| Crystal | Symmetry | Method | Result |
|---|---|---|---|
| HoCo2B2 | I4/mmm | r2SCAN meta-GGA | plasma frequency 4.47 eV; rms Fermi velocity 5.60 ×10⁵ m/s; resistivity times mean free path 14.1 ×10⁻¹⁶ Ω m²; lowest plasma frequency 3.99 eV; highest plasma frequency 5.31 eV; resistivity times mean free path along best axis 9.74 ×10⁻¹⁶ Ω m² |
| Mg8RhBi2 | C2/m | r2SCAN meta-GGA | plasma frequency 3.70 eV; rms Fermi velocity 6.57 ×10⁵ m/s; resistivity times mean free path 24.9 ×10⁻¹⁶ Ω m²; lowest plasma frequency 2.06 eV; highest plasma frequency 4.41 eV; resistivity times mean free path along best axis 18.4 ×10⁻¹⁶ Ω m² |
| tetragonal GdRhSi3 (gadolinium rhodium silicide) | I4mm | r2SCAN meta-GGA | plasma frequency 3.94 eV; rms Fermi velocity 5.82 ×10⁵ m/s; resistivity times mean free path 20.0 ×10⁻¹⁶ Ω m²; lowest plasma frequency 3.22 eV; highest plasma frequency 4.25 eV; resistivity times mean free path along best axis 17.7 ×10⁻¹⁶ Ω m² |
| Ag3Co2Cl8 | C2/m | r2SCAN+U | plasma frequency 0.96 eV; rms Fermi velocity 1.23 ×10⁵ m/s; resistivity times mean free path 73.3 ×10⁻¹⁶ Ω m²; lowest plasma frequency 0.82 eV; highest plasma frequency 1.14 eV; resistivity times mean free path along best axis 55.3 ×10⁻¹⁶ Ω m² |
| monoclinic Ca2RhTiO6 (calcium rhodium titanium oxide) | P21/c | r2SCAN meta-GGA | plasma frequency 1.49 eV; rms Fermi velocity 1.54 ×10⁵ m/s; resistivity times mean free path 36.4 ×10⁻¹⁶ Ω m²; lowest plasma frequency 1.37 eV; highest plasma frequency 1.58 eV; resistivity times mean free path along best axis 33.7 ×10⁻¹⁶ Ω m² |
| MoCo2Rh | Ama2 | r2SCAN meta-GGA | plasma frequency 2.45 eV; rms Fermi velocity 2.19 ×10⁵ m/s; resistivity times mean free path 21.3 ×10⁻¹⁶ Ω m²; lowest plasma frequency 2.18 eV; highest plasma frequency 2.72 eV; resistivity times mean free path along best axis 17.0 ×10⁻¹⁶ Ω m² |
| rhombohedral intermetallic Ba2Ni2Ir | R-3m | r2SCAN+rVV10 | plasma frequency 3.08 eV; rms Fermi velocity 4.49 ×10⁵ m/s; resistivity times mean free path 23.8 ×10⁻¹⁶ Ω m²; lowest plasma frequency 1.47 eV; highest plasma frequency 3.62 eV; resistivity times mean free path along best axis 17.1 ×10⁻¹⁶ Ω m² |
| orthorhombic Ba4Zn3Ge (barium zinc germanide) | Pmm2 | r2SCAN meta-GGA | plasma frequency 1.88 eV; rms Fermi velocity 2.66 ×10⁵ m/s; resistivity times mean free path 42.5 ×10⁻¹⁶ Ω m²; lowest plasma frequency 0.82 eV; highest plasma frequency 2.35 eV; resistivity times mean free path along best axis 28.7 ×10⁻¹⁶ Ω m² |
| orthorhombic intermetallic AgIn5Ga2 | Cmcm | r2SCAN meta-GGA | plasma frequency 6.96 eV; rms Fermi velocity 10.6 ×10⁵ m/s; resistivity times mean free path 11.4 ×10⁻¹⁶ Ω m²; lowest plasma frequency 6.08 eV; highest plasma frequency 8.30 eV; resistivity times mean free path along best axis 8.43 ×10⁻¹⁶ Ω m² |
| orthorhombic intermetallic HfRh | Immm | r2SCAN meta-GGA | plasma frequency 3.62 eV; rms Fermi velocity 4.62 ×10⁵ m/s; resistivity times mean free path 18.7 ×10⁻¹⁶ Ω m²; lowest plasma frequency 2.60 eV; highest plasma frequency 4.08 eV; resistivity times mean free path along best axis 14.3 ×10⁻¹⁶ Ω m² |
| trigonal intermetallic La4Ag3Au2 | P-3m1 | r2SCAN meta-GGA | plasma frequency 3.23 eV; rms Fermi velocity 3.86 ×10⁵ m/s; resistivity times mean free path 19.4 ×10⁻¹⁶ Ω m²; lowest plasma frequency 2.70 eV; highest plasma frequency 3.47 eV; resistivity times mean free path along best axis 17.2 ×10⁻¹⁶ Ω m² |
| Pd6Pt2Sn | C2/m | r2SCAN meta-GGA | plasma frequency 4.79 eV; rms Fermi velocity 3.68 ×10⁵ m/s; resistivity times mean free path 9.41 ×10⁻¹⁶ Ω m²; lowest plasma frequency 4.13 eV; highest plasma frequency 5.31 eV; resistivity times mean free path along best axis 8.24 ×10⁻¹⁶ Ω m² |
| monoclinic La4P2SeBr | P2/m | r2SCAN+rVV10 | plasma frequency 3.29 eV; rms Fermi velocity 5.29 ×10⁵ m/s; resistivity times mean free path 25.5 ×10⁻¹⁶ Ω m²; lowest plasma frequency 2.52 eV; highest plasma frequency 3.63 eV; resistivity times mean free path along best axis 21.4 ×10⁻¹⁶ Ω m² |
| orthorhombic intermetallic V6WAl | Amm2 | r2SCAN meta-GGA | plasma frequency 3.52 eV; rms Fermi velocity 2.32 ×10⁵ m/s; resistivity times mean free path 10.4 ×10⁻¹⁶ Ω m²; lowest plasma frequency 2.83 eV; highest plasma frequency 4.29 eV; resistivity times mean free path along best axis 7.16 ×10⁻¹⁶ Ω m² |
| trigonal intermetallic Ta3NbMn8 | P3m1 | r2SCAN meta-GGA | plasma frequency 1.91 eV; rms Fermi velocity 1.65 ×10⁵ m/s; resistivity times mean free path 24.5 ×10⁻¹⁶ Ω m²; lowest plasma frequency 1.72 eV; highest plasma frequency 2.25 eV; resistivity times mean free path along best axis 17.8 ×10⁻¹⁶ Ω m² |
| monoclinic intermetallic Pd8AgZn2 | C2/m | r2SCAN meta-GGA | plasma frequency 4.04 eV; rms Fermi velocity 4.04 ×10⁵ m/s; resistivity times mean free path 14.7 ×10⁻¹⁶ Ω m²; lowest plasma frequency 3.63 eV; highest plasma frequency 4.51 eV; resistivity times mean free path along best axis 13.5 ×10⁻¹⁶ Ω m² |
| orthorhombic intermetallic Ti3V2Ga6 | Pmmn | r2SCAN meta-GGA | plasma frequency 2.32 eV; rms Fermi velocity 2.25 ×10⁵ m/s; resistivity times mean free path 22.5 ×10⁻¹⁶ Ω m²; lowest plasma frequency 1.83 eV; highest plasma frequency 2.95 eV; resistivity times mean free path along best axis 14.3 ×10⁻¹⁶ Ω m² |
| rhombohedral VTe2 (vanadium telluride) | R3m | r2SCAN+rVV10 | plasma frequency 0.41 eV; rms Fermi velocity 1.38 ×10⁵ m/s; resistivity times mean free path 437 ×10⁻¹⁶ Ω m²; lowest plasma frequency 0.37 eV; highest plasma frequency 0.50 eV; resistivity times mean free path along best axis 374 ×10⁻¹⁶ Ω m² |
| LaMgAg4Al2 | R-3m | r2SCAN meta-GGA | plasma frequency 5.14 eV; rms Fermi velocity 6.48 ×10⁵ m/s; resistivity times mean free path 13.1 ×10⁻¹⁶ Ω m²; lowest plasma frequency 4.11 eV; highest plasma frequency 5.58 eV; resistivity times mean free path along best axis 11.9 ×10⁻¹⁶ Ω m² |
| orthorhombic intermetallic Hf3Zn11 | Immm | r2SCAN meta-GGA | plasma frequency 3.57 eV; rms Fermi velocity 4.29 ×10⁵ m/s; resistivity times mean free path 18.5 ×10⁻¹⁶ Ω m²; lowest plasma frequency 3.38 eV; highest plasma frequency 3.68 eV; resistivity times mean free path along best axis 17.6 ×10⁻¹⁶ Ω m² |
| Pr3Ni | Pnma | r2SCAN meta-GGA | plasma frequency 1.92 eV; rms Fermi velocity 2.15 ×10⁵ m/s; resistivity times mean free path 31.1 ×10⁻¹⁶ Ω m²; lowest plasma frequency 1.77 eV; highest plasma frequency 2.04 eV; resistivity times mean free path along best axis 27.9 ×10⁻¹⁶ Ω m² |
| cubic V6SnSi (vanadium tin silicide) | Pm-3 | r2SCAN meta-GGA | plasma frequency 3.20 eV; rms Fermi velocity 2.26 ×10⁵ m/s; resistivity times mean free path 12.1 ×10⁻¹⁶ Ω m²; spin polarisation of current -18 % |
| NiPt2Ag | R-3m | r2SCAN meta-GGA | plasma frequency 6.90 eV; rms Fermi velocity 6.36 ×10⁵ m/s; resistivity times mean free path 7.67 ×10⁻¹⁶ Ω m²; lowest plasma frequency 5.30 eV; highest plasma frequency 7.58 eV; resistivity times mean free path along best axis 6.46 ×10⁻¹⁶ Ω m² |
| hexagonal TaCoB4 (tantalum cobalt boride) | P6/mmm | r2SCAN meta-GGA | plasma frequency 3.07 eV; rms Fermi velocity 4.21 ×10⁵ m/s; resistivity times mean free path 25.2 ×10⁻¹⁶ Ω m²; lowest plasma frequency 2.74 eV; highest plasma frequency 3.64 eV; resistivity times mean free path along best axis 17.9 ×10⁻¹⁶ Ω m² |
| monoclinic intermetallic Ta5W5Mo2 | C2/m | r2SCAN meta-GGA | plasma frequency 5.82 eV; rms Fermi velocity 6.37 ×10⁵ m/s; resistivity times mean free path 10.0 ×10⁻¹⁶ Ω m²; lowest plasma frequency 5.45 eV; highest plasma frequency 6.24 eV; resistivity times mean free path along best axis 8.79 ×10⁻¹⁶ Ω m² |
| tetragonal Ca2Pd3AgAs4 (calcium palladium silver arsenide) | P-4m2 | r2SCAN meta-GGA | plasma frequency 3.84 eV; rms Fermi velocity 6.42 ×10⁵ m/s; resistivity times mean free path 22.4 ×10⁻¹⁶ Ω m²; lowest plasma frequency 2.69 eV; highest plasma frequency 4.30 eV; resistivity times mean free path along best axis 17.7 ×10⁻¹⁶ Ω m² |
| cubic intermetallic DyPd2In | Fm-3m | r2SCAN meta-GGA | plasma frequency 6.02 eV; rms Fermi velocity 7.38 ×10⁵ m/s; resistivity times mean free path 10.3 ×10⁻¹⁶ Ω m² |
| orthorhombic intermetallic TmNiGa2 | Cmcm | r2SCAN meta-GGA | plasma frequency 4.12 eV; rms Fermi velocity 5.45 ×10⁵ m/s; resistivity times mean free path 16.7 ×10⁻¹⁶ Ω m²; lowest plasma frequency 3.37 eV; highest plasma frequency 4.93 eV; resistivity times mean free path along best axis 11.8 ×10⁻¹⁶ Ω m² |
| Sr3Ir2Sn4 | C2/m | r2SCAN meta-GGA | plasma frequency 2.79 eV; rms Fermi velocity 3.87 ×10⁵ m/s; resistivity times mean free path 26.9 ×10⁻¹⁶ Ω m²; lowest plasma frequency 2.14 eV; highest plasma frequency 3.32 eV; resistivity times mean free path along best axis 21.7 ×10⁻¹⁶ Ω m² |
| orthorhombic La2Pt8Si (lanthanum platinum silicide) | Amm2 | r2SCAN meta-GGA | plasma frequency 3.85 eV; rms Fermi velocity 5.13 ×10⁵ m/s; resistivity times mean free path 17.8 ×10⁻¹⁶ Ω m²; lowest plasma frequency 3.04 eV; highest plasma frequency 4.64 eV; resistivity times mean free path along best axis 12.4 ×10⁻¹⁶ Ω m² |
| trigonal intermetallic Ca2Pd6Sn | P-3m1 | r2SCAN meta-GGA | plasma frequency 4.37 eV; rms Fermi velocity 6.62 ×10⁵ m/s; resistivity times mean free path 17.8 ×10⁻¹⁶ Ω m²; lowest plasma frequency 3.72 eV; highest plasma frequency 5.44 eV; resistivity times mean free path along best axis 12.6 ×10⁻¹⁶ Ω m² |
| orthorhombic intermetallic MnPd6In5 | Cmmm | r2SCAN meta-GGA | plasma frequency 6.48 eV; rms Fermi velocity 9.15 ×10⁵ m/s; resistivity times mean free path 11.1 ×10⁻¹⁶ Ω m²; lowest plasma frequency 6.30 eV; highest plasma frequency 6.75 eV; resistivity times mean free path along best axis 10.2 ×10⁻¹⁶ Ω m² |